At the r2SCAN on HSE06 geometries level, a pair made of P incorporated on the C sublattice and Mg incorporated on the Si sublattice in 4H-SiC in P6_3mc (4H polytype, charge 0, spin 1/2, on the quasi-cubic site of C and the quasi-cubic site of Si, about Cs symmetry) shows a net spin on all the C atoms of 0.89 electrons, a net spin on all the Mg atoms of 0.05 electrons, a net spin on all the P atoms of 0.03 electrons and a net spin on all the Si atoms of 0.03 electrons.
At the DD-PBE0 on HSE06 geometries level, N on C's site next to O on C's site in C in Fd-3m (charge 0, spin 1/2, about Cs symmetry) shows a net spin on all the C atoms of 0.89 electrons, a net spin on all the N atoms of 0.01 electrons and a net spin on all the O atoms of 0.10 electrons.
According to PBEsol on HSE06 geometries, a pair made of C incorporated on the N sublattice and C incorporated on the N sublattice in sinoite (Si2N2O) (charge 0, spin 1, about C1 symmetry) has a net spin on all the C atoms of 1.52 electrons, a net spin on all the N atoms of 0.19 electrons, a net spin on all the O atoms of 0.16 electrons and a net spin on all the Si atoms of 0.14 electrons.
At the DD-PBE0 on HSE06 geometries level, a pair made of C incorporated on the P sublattice and C incorporated on the P sublattice in zinc-blende InP in F-43m (charge +1, spin 1/2, about Cs symmetry) (remark: this charge is never the stable one) shows a net spin on all the C atoms of 0.00 electrons, a net spin on all the In atoms of 0.59 electrons and a net spin on all the P atoms of 0.41 electrons.
According to r2SCAN on HSE06 geometries, a pair made of Y incorporated on the Zr sublattice and C incorporated on the O sublattice in monoclinic ZrO2 (charge 0, spin 1/2, on the O site with 3 Zr at a mean 2.09 Å, about C1 symmetry) has a net spin on all the C atoms of 0.70 electrons, a net spin on all the O atoms of 0.22 electrons, a net spin on all the Y atoms of 0.00 electrons and a net spin on all the Zr atoms of 0.08 electrons.
At the DFT-HSE06 level, a pair made of Ti incorporated on the Si sublattice and C incorporated on the Si sublattice in β-Si3N4 (charge +1, spin 1/2, about C1 symmetry) shows a net spin on all the C atoms of 0.00 electrons, a net spin on all the N atoms of 0.98 electrons, a net spin on all the Si atoms of 0.02 electrons and a net spin on all the Ti atoms of 0.00 electrons.
At the r2SCAN on HSE06 geometries level, C on O's site next to Y on Hf's site in monoclinic HfO2 in P21/c (charge 0, spin 1/2, on the O site with 3 Hf at a mean 2.08 Å, about C1 symmetry) shows a net spin on all the C atoms of 0.72 electrons, a net spin on all the Hf atoms of 0.07 electrons, a net spin on all the O atoms of 0.22 electrons and a net spin on all the Y atoms of 0.00 electrons.
At the DD-PBE0 on HSE06 geometries level, C on Ge's site next to a vacancy of Ge in diamond-cubic Ge in Fd-3m (at the measured lattice, charge -2, spin 1, about Cs symmetry) shows a net spin on all the C atoms of 0.45 electrons and a net spin on all the Ge atoms of 1.55 electrons.